Within PBEsol on HSE06 geometries, the Sr–Si complex (Sr_Zr–Si_Zr) in monoclinic ZrO2 (P21/c) (charge -1, spin 1/2, about C1 symmetry, nucleus: Zr with 7 O at 2.08 to 2.27 Å, 2.27 Å from the atom with the most spin) (remark: this charge is never the stable one) is found to have a quadrupole coupling eQVzz/h of ⁹¹Zr of -36.0 MHz and a net spin on the atom (in its Voronoi cell) of -0.012 electrons.
The etch step (*Ge)(*GeH)(*Si)SiH + H2O2(g) → (*GeH)(*Si)SiH(OH) + *Ge(OH) (H2O2 breaking the Si-Ge back bond) on (100)-oriented Si0.5Ge0.5 with a 2×1 surface whose dimer atoms each carry one H (reacting Si initially bonded to H (1.49 Å), Si (2.36 Å), Ge (2.40 Å) and Ge (2.45 Å), breaking the 2.40 Å bond, cell area 1.22 nm²) was studied in r²SCAN+rVV10 (remark: one random arrangement of the alloy), where its length of the new Si-O bond in the product equals 1.68 Å and its length of the new Ge-O bond in the product equals 1.90 Å.
The reaction Zn-O + CH3OH → Zn-OCH3 + H-O of one molecule with one Zn-O bond in amorphous InGaZnO4 network (Zn–O scission at a site chosen as representative, 2.01 Å bond, target Zn bound to 4 O, leaving-group O shared by 2 Zn and 2 In at 107°, 118° and 127° to the cleaved bond) was studied in PBE0-D3(BJ) on r²SCAN+rVV10 geometries (remark: the same calculation in r2SCAN+rVV10 missed its lab check on reaction energies; a learned potential made the glass; other bonds change too; the search is unsure in glasses with a metal; the molecule falls apart with no barrier; includes a lasting rearrangement of the glass), where its reaction energy (from the free gas and the empty glass, negative if favourable) equals 1.84 eV.
Within PBEsol on HSE06 geometries, an Y substitutional on Ge in tetragonal GeO2 (charge +1, S = 1, approximately C2v symmetry) (remark: not a gapped ground state in this method) is found to have a net spin on all the Ge atoms of -0.05 electrons, a net spin on all the O atoms of 2.06 electrons and a net spin on all the Y atoms of -0.01 electrons.
A Pd substitutional on Hf in baddeleyite-type HfO2 (charge -1, spin 1/2, about C1 symmetry, nucleus: O with 1 Pd at 1.97 Å and 2 Hf at 2.02 to 2.11 Å, 1.97 Å from the atom with the most spin) was studied in r²SCAN on HSE06 geometries, where its quadrupole coupling eQVzz/h of ¹⁷O equals -5.94 MHz and its net spin on the atom (in its Voronoi cell) equals 0.019 electrons.
A C atom (in CHO2Ru; bonded to H and 2 O) of the adsorbed product of the step O-Ru(C5H5)* + HCOOH → O-Ru(O2CH)* + CpH (earlier: RuCp2 binds at O-H and loses Cp as CpH) on α-cristobalite SiO2 (101) with silanol number αOH = 4.9 nm⁻² (single silanols) (at a coverage of 0.61/nm²) was studied in r²SCAN ΔSCF on r²SCAN+rVV10 geometries (remark: its lab check passed, but had no case like this; the product may have lower forms; less sure, as electrons probably drifted into a level that the hole pulls down), where its core-level C 1s binding energy (from the vacuum level of the adsorbate-free surface, calibrated to one measured line) equals 293.89 eV.
Within r²SCAN-D4/SMD//B3LYP-D4, breaking of the Ge-O bond of GeH3-OH by the OH⁻ anion in aqueous medium (3 added explicit waters, c(etchant) = 1 mol/L, along the associative path) (remark: this method missed its lab check) is found to have a Gibbs energy of the reactant complex relative to the separated reactants (25 °C) of 6.3 kJ/mol, a Gibbs energy of the first transition state relative to the separated reactants (Ge-O forms and H transfer, 25 °C) of 32.6 kJ/mol, a Gibbs energy of the intermediate relative to the separated reactants (adduct, 25 °C) of 28.3 kJ/mol, a Gibbs energy of the second transition state relative to the separated reactants (Ge-O breaks and H transfer, 25 °C) of 31.9 kJ/mol and a Gibbs energy of the product complex relative to the separated reactants (25 °C) of 4.9 kJ/mol.
Within r²SCAN with HSE06 band edges + a polaron self-interaction correction, a Gd substitutional on Ga in ordered Ga0.125Al0.875N (Cm) (ordered phase of the alloy) (remark: such peaks were too low in GaN) is found to have an emission peak if radiative (electron capture at charge +1) of 4.01 eV.
one H atom on free-standing monolayer h-BN, 21.8° tilt grain boundary (pentagons and heptagons, B–B bonds) (incident from the upper side and resting where it lands, relaxed defect with inequivalent faces) was studied in r²SCAN+rVV10, where its harmonic wavenumber of the guest with the sheet held still (highest mode) equals 1676 cm-1, its harmonic wavenumber of the guest with the sheet held still (2nd highest mode) equals 1291 cm-1 and its harmonic wavenumber of the guest with the sheet held still (3rd highest mode) equals 993 cm-1.
A Ga atom (bonded to 4 O; 3.75 Å from the defect) at two interstitial H from a split H2 (charge 0; as one H on metal and a hydroxyl; the metals nearest to either H are Zn at 1.6 Å, Zn at 1.9 Å, Ga at 2.3 Å, Zn at 2.5 Å and In at 2.7 Å) in amorphous mixed oxide of indium, gallium and zinc in the atomic proportions 3:1:2 was studied in HSE06 on r²SCAN geometries (remark: such values missed their lab check; a learned potential made the glass; includes a lasting rearrangement of the glass), where its quadrupole coupling C_Q of ⁷¹Ga equals 11.9 MHz.
a wurtzite ZnO (0001) slab model (space group P63mc, 6 cation layers, no substrate) ((2×2) surface cell, OH⁻ on the positive face and H⁺ on the negative face, 4 of each added per 36 Å²) was studied in LDA on r²SCAN+rVV10 geometries (remark: not checked against measurements; unsure, as the film's gap is nearly or fully closed in r2SCAN+rVV10; without spin, though a triplet is lower in r2SCAN+rVV10; includes the effect of the field from its faces' net charge), where its excess energy per surface area (mean of both faces, relative to the crystal and free H2O at 0 K) equals 1.038 J/m² and its energy relative to the bulk wurtzite (P63mc) phase and free H2O at 0 K equals 195.3 meV per cation.
The band of the bend of NH bonded to two Mo and N (the lower in wavenumber of 2 such; one mode per cell) at the reacting site after the step N2H4 → NHNH2* + H* (N2H4 dissociates at a bond to H) on uncovered (110) face of molybdenum (lateral cell size 1.1 nm²) was studied in GGA-PBEsol (remark: not checked against measurements; the product may have lower forms), where its infrared intensity (per cell, field normal to the surface) equals 0.3 km/mol.
an interfacial Si dangling bond (O₂Si back-bonds) at the Si(110)/SiO2 interface (1.4 Å into the amorphous SiO2 from interface 1, total charge 0, reaction: Si-H + HCl → Si-Cl + H2) was studied in RPBE + transition-state theory with a kT/h prefactor (remark: one path at one site in one model; not checked against measurements), where its log10 of the zero-point-corrected forward rate per second (at 125 °C) equals -2.3 and its log10 of the zero-point-corrected forward rate per second (at 400 °C) equals 4.1.
Rh(C2H4)2(acac) adsorbed on Rh(211) precovered with 11.2 H per nm² (1.78 nm² cell, acac: acetylacetonate) was studied in optB88-vdW//rev-vdW-DF2 (remark: the same calculation in rev-vdW-DF2 missed its lab check on clean surfaces), where its adsorption energy (negative if bound) equals -1.97 eV and its change in adsorption energy from the clean surface (positive if weaker) equals 0.79 eV.
Within PBEsol ΔSCF on r²SCAN+rVV10 geometries, a surface Ta atom (bonded to 10 Ta, and to F of the adsorbate; 0.1 Å above the adsorbate-free surface's top heavy atom; one of 6 alike) beside reacted WF6 (split into F4W (on Ta) and 2 × F (on Ta)) on uncovered (110) face of tantalum (at a coverage of 0.81/nm²) (remark: its lab check passed, but had no case like this; other products may be lower) is found to have a core-level Ta 4f7/2 binding energy (from the Fermi level, calibrated to one measured line) of 22.17 eV and a core-level Ta 4f7/2 binding-energy shift (relative to the substrate's own line) of 0.61 eV.
Within PW6B95-D3(BJ)//ωB97X-D3(BJ), the precursor complex for gas-phase oxidative addition, Rh(Me-amd)(CO) + HBr → RhH(Me-amd)Br(CO) (singlet; Me-amd: N,N'-dimethylacetamidinate) (remark: not checked against measurements) is found to have an enthalpy at 298 K relative to the separated reactants of -69.8 kJ/mol.